Calculations on Fe substituting for Pd in BaLa2PdO5 (P4/mbm) (1 in 4) with DD-PBE0 yield a calculated width of the largest electronic gap close to EF of 3.327 eV, a calculated energy gap between occupied and unoccupied states of 3.327 eV, a net spin magnetisation per cell of 2 Bohr magnetons and a largest local magnetic moment (spin contribution) of 1.961 Bohr magnetons.